First-principles data

CH3CH2CH2CH3 on the Al/Cu-terminated η2-CuAl(001) surface, with a the longest and b the shortest cell axis | optB88-vdW//rev-vdW-DF2 (remark: the same calculation in rev-vdW-DF2 missed its lab check on binding energies) | ΔG_ads (harmonic approximation, 200 °C, 10 Pa) 0.61 eV | ΔG_ads (harmonic approximation, 300 °C, 10 Pa) 0.83 eV | ΔG_ads (harmonic approximation, 400 °C, 10 Pa) 1.05 eV
lone Si ad-atom directly on GaAs(110), with no layer in between | r²SCAN+rVV10 (remark: not checked against measurements; the adatom is metastable, as it's lower once it enters or rearranges the surface) | adatom adsorption energy, E_ads = E(slab+atom) − E(slab) − E(atom) -2.840 eV